Computed values

Q: What does PBEsol give for cubic AlFe4Co8Si3 (Pm-3m)?
A: The formation energy is -0.40 eV/atom.

Q: What does r2SCAN give for monoclinic InHgAgTe3 (Cc)?
A: The formation energy is -0.31 eV/atom.

Q: What does r2SCAN+D3(BJ) give for PdSnS4 (P2/m) (remark: doubtful: it includes the strain energy of another functional's geometry)?
A: The formation energy is -0.46 eV/atom.

Task: estimate the HSE06 result for Sr2Pd4As3Bi (P-4m2) (remark: doubtful: it includes the strain energy of another functional's geometry).
Answer: formation energy -0.83 eV/atom

Task: estimate the HSE06 result for monoclinic BiPt16P (C2/m).
Answer: formation energy -0.05 eV/atom

Q: What does r2SCAN give for PtZn2Al (P63/mmc)?
A: The formation energy is -0.58 eV/atom.

Task: estimate the MACE-MPA-0 (machine-learned potential) result for monoclinic Ta3Hf2Nb3C8 (P2/m).
Answer: formation energy -0.73 eV/atom

Task: estimate the r2SCAN result for trigonal HgCd7Se7Te (P3m1).
Answer: formation energy -0.65 eV/atom

Q: What does LDA give for tetragonal Pd5ScSb (P4/mmm) (remark: doubtful: it includes the strain energy of another functional's geometry)?
A: The formation energy is -0.66 eV/atom.

Task: estimate the PBEsol result for cubic Cu7Nb (Fm-3m).
Answer: formation energy 0.23 eV/atom

Q: What does HSE06 give for orthorhombic TlV5 (Cmmm)?
A: The formation energy is 0.10 eV/atom.

Task: estimate the r2SCAN result for rhombohedral VMgBr6 (R-3).
Answer: formation energy -1.27 eV/atom

Q: What does PBEsol give for orthorhombic Co4Ta3Ge2Si2 (Immm)?
A: The formation energy is -0.55 eV/atom.

Task: estimate the PET-OMat-S (machine-learned potential) result for tetragonal Al4PdGd2Si2 (I4/mmm).
Answer: formation energy -0.65 eV/atom

Q: What does PBEsol give for Mg2ScN (R-3m)?
A: The formation energy is -0.33 eV/atom.

Task: estimate the r2SCAN result for GdLiS2 (R-3m).
Answer: formation energy -2.09 eV/atom

Q: What does MACE-MPA-0 (machine-learned potential) give for Hf2V3Co (R-3m)?
A: The formation energy is -0.16 eV/atom.

Task: estimate the r2SCAN result for Mo4NiGaC2 (P-6m2).
Answer: formation energy -0.01 eV/atom

Task: estimate the BEEF-vdW result for Mo3NP (Cmcm) (remark: doubtful: it includes the strain energy of another functional's geometry).
Answer: formation energy -0.27 eV/atom

Task: estimate the revTPSS result for HfTiAsB (P63mc).
Answer: formation energy -0.83 eV/atom

Task: estimate the LDA result for monoclinic C9H3F2NO2S (C2/c) (remark: doubtful: it includes the strain energy of another functional's geometry).
Answer: formation energy -0.28 eV/atom

Task: estimate the r2SCAN+rVV10 result for trigonal Pb2Sn2SeTe3 (P3m1).
Answer: formation energy -0.23 eV/atom

Task: estimate the PBEsol result for MgAg2TiSe4 (I-4).
Answer: formation energy -0.66 eV/atom

Q: What does SevenNet-0 (machine-learned potential) give for orthorhombic Co5Cr2Mn (Cmmm)?
A: The formation energy is -0.01 eV/atom.